## single cobalt adatom on Al(111) whose surface layer is a quarter Ru
r2SCAN+rVV10 results
remark: a lower site may have been missed; the adatom is metastable, as it's lower once it enters or rearranges the surface; functionals disagree on its spin; the added element's arrangement is assumed
energy change on exchange with a surface atom: -1.888 eV

## single Ag atom adsorbed on Au(100)
r2SCAN+rVV10 results
energy change on exchange with a surface atom: -0.027 eV

## single Al atom adsorbed on Nb(100)
r2SCAN+rVV10 results
energy change on exchange with a surface atom: 0.511 eV

## a single Co adatom on Mo(110) with Ga in a quarter of its top layer
r2SCAN+rVV10 results
remark: the added element's arrangement is assumed
energy change on exchange with a surface atom: -0.443 eV